Simulation summary

When PbZnSSe (No. 160) is calculated with r²SCAN+rVV10, the hole eff. mass (directional harmonic avg.) is 0.416 m_0.

When C$_{8}$H$_{4}$P$_{2}$ (No. 14) is calculated with LDA, the hole eff. mass (directional harmonic avg.) is 1.614 m_0.